We ran HSE06 on r2SCAN+rVV10 geometries on polar orthorhombic Hf0.5Zr0.5O2 (space group 29) with a cation-site Si fraction of 6.25% (ε = 0% (biaxial), (111) film, Hf15Zr15Si2O64 SQS supercell, uniform P reversal, oxygen moving across the cation planes via a Pbcm structure) (remark: not checked against measurements) and found that its ΔEsw (switching barrier) is 213.0 meV per formula unit.
We ran HSE06 on r2SCAN geometries on an O atom (bonded to 3 In and 1 Ga; 2.55 Å from the defect) at an O vacancy holding two H (charge +2; as one H on metal and a hydroxyl; the missing O was bonded to 2 In, 1 Ga and 1 Zn; nearest metals Ga at 1.9 Å, Zn at 2.4 Å, In at 2.7 Å, In at 3.0 Å and In at 3.7 Å) in amorphous multicomponent oxide with In, Ga and Zn cations in a mole ratio of 3:2:1 (remark: such values missed their lab check; a learned potential made the glass) and found that its ¹⁷O quadrupolar coupling constant C_Q is 2.41 MHz.